Q: What does LDA give for AgMg2GaO4 [I-42m] (+2.25% shear strain between [001] and [100])?
A: The computed smallest direct gap is 1.338 eV.

Q: What does PBEsol give for Sc2MgO4 [R3m]?
A: The volume is 12.0 Å³ per atom.

Q: What does HSE06 give for InGa6P5As2 [R3m, rhombohedral] (-2.25% uniaxial strain along [11-20])?
A: The computed band gap is 1.18 eV.

Q: What does AM05+U+SOC give for BaMn2P2O [P4/mmm, tetragonal]?
A: The net moment is 0.00 μB per atom.

Task: estimate the PBEsol result for ordered Ga0.5In0.5As0.75Sb0.25 [Fmm2, orthorhombic].
Answer: energy of formation -0.18 eV per atom

Q: What does PBEsol give for WTiO4 [Imm2]?
A: The computed band gap is 0.00 eV.

Q: What does r²SCAN give for ordered In0.6Al0.4P0.4Sb0.6 [R3m, rhombohedral] (+1.5% biaxial strain in the (0001) plane)?
A: The lattice constant a is 4.410 Å, the lattice constant c is 52.72 Å, the density is 4.633 g/cm³, the mean distance to the nearest neighbour is 2.598 Å, the shortest distance from In to its first shell of neighbours is 2.565 Å and the longest distance from In to its first shell of neighbours is 2.842 Å.

Task: estimate the r2SCAN+rVV10 result for In4N2PAs [I-4, tetragonal] (+3% biaxial strain in the (001) plane).
Answer: computed band gap 0.00 eV